intermetallic IrNi<sub>5</sub> (space group Amm2, no. 38), neutral nickel vacancy (site 3 of 5), cell size N<sub>atoms</sub> = 36 by DFT-r2SCAN => mean outward NN displacement Δr around the defect -0.024 Å, largest displacement of a host atom 0.047 Å
intermetallic Fe<sub>2</sub>Co<sub>3</sub>Pt (space group P-3m1, no. 164), neutral cobalt vacancy (11-fold site), cell size N<sub>atoms</sub> = 36 by DFT-r2SCAN => mean outward NN displacement Δr around the defect -0.062 Å, largest displacement of a host atom 0.119 Å
lanthanum iron copper silicide La<sub>3</sub>Fe<sub>2</sub>Cu<sub>2</sub>Si<sub>4</sub> (space group Immm, no. 71), neutral iron vacancy, cell size N<sub>atoms</sub> = 33 by DFT-r2SCAN => mean outward NN displacement Δr around the defect 0.017 Å, largest displacement of a host atom 0.057 Å
platinum antimonide Pt<sub>7</sub>Sb (space group Fm-3m, no. 225), neutral platinum vacancy (next to 12 Pt), cell size N<sub>atoms</sub> = 32 by DFT-r2SCAN => mean outward NN displacement Δr around the defect -0.052 Å, largest displacement of a host atom 0.052 Å
Hg<sub>4</sub>Mg<sub>2</sub>Se<sub>3</sub>Te<sub>3</sub> (space group P1, no. 1), neutral mercury vacancy (site 3 of 4), cell size N<sub>atoms</sub> = 36 by DFT-r2SCAN => mean outward NN displacement Δr around the defect -0.201 Å, largest displacement of a host atom 0.378 Å
As<sub>5</sub>Ga<sub>7</sub>P<sub>2</sub> (space group Cm, no. 8), neutral arsenic vacancy (site 5 of 5), cell size N<sub>atoms</sub> = 28 by DFT-r2SCAN => mean outward NN displacement Δr around the defect -0.191 Å, largest displacement of a host atom 0.512 Å
NbNi<sub>2</sub>SeTe<sub>2</sub> (space group P-1, no. 2), neutral nickel antisite on the selenium site, cell size N<sub>atoms</sub> = 36 by r2SCAN+rVV10 => mean outward NN displacement Δr around the defect -0.032 Å, largest displacement of a host atom 0.090 Å
MoSi7C8 (space group I-4m2), neutral C-on-Si antisite (site 2 of 2), 32-atom cell by DFT-r2SCAN => mean outward NN displacement Δr around the defect -0.180 Å, largest displacement of a host atom 0.180 Å
barium platinum copper germanide Ba<sub>2</sub>Pt<sub>3</sub>CuGe<sub>4</sub> (space group P-4m2, no. 115), neutral germanium antisite on the platinum site (5-fold site), cell size N<sub>atoms</sub> = 30 by DFT-r2SCAN => mean outward NN displacement Δr around the defect 0.104 Å, largest displacement of a host atom 0.252 Å
SeTe<sub>5</sub>Zn<sub>6</sub> (space group Cm, no. 8), neutral zinc vacancy (site 3 of 6), cell size N<sub>atoms</sub> = 36 by DFT-r2SCAN => mean outward NN displacement Δr around the defect -0.110 Å, largest displacement of a host atom 0.206 Å
magnesium rhodium germanide Mg<sub>3</sub>Rh<sub>3</sub>Ge (space group R-3m, no. 166), neutral magnesium vacancy, cell size N<sub>atoms</sub> = 28 by DFT-r2SCAN => mean outward NN displacement Δr around the defect -0.060 Å, largest displacement of a host atom 0.110 Å
intermetallic SrZn<sub>3</sub>Ga (space group I4mm, no. 107), neutral gallium vacancy, cell size N<sub>atoms</sub> = 25 by DFT-r2SCAN => mean outward NN displacement Δr around the defect -0.069 Å, largest displacement of a host atom 0.270 Å
Cd<sub>4</sub>S<sub>7</sub>TeZn<sub>4</sub> (space group Pm, no. 6), neutral cadmium vacancy (site 4 of 4), cell size N<sub>atoms</sub> = 32 by DFT-r2SCAN => mean outward NN displacement Δr around the defect -0.105 Å, largest displacement of a host atom 0.214 Å
intermetallic Mg<sub>4</sub>Bi<sub>3</sub> (space group I-43d, no. 220), neutral bismuth antisite on the magnesium site, cell size N<sub>atoms</sub> = 28 by DFT-r2SCAN => mean outward NN displacement Δr around the defect 0.084 Å, largest displacement of a host atom 0.167 Å
intermetallic Co<sub>3</sub>Ni<sub>5</sub> (space group Pmm2, no. 25), neutral cobalt vacancy (site 3 of 3), cell size N<sub>atoms</sub> = 32 by DFT-r2SCAN => mean outward NN displacement Δr around the defect -0.029 Å, largest displacement of a host atom 0.059 Å
zirconium titanium niobium nitride Zr<sub>2</sub>Ti<sub>2</sub>NbN<sub>5</sub> (space group R3m, no. 160), neutral zirconium antisite on the niobium site, cell size N<sub>atoms</sub> = 40 by DFT-r2SCAN => mean outward NN displacement Δr around the defect 0.018 Å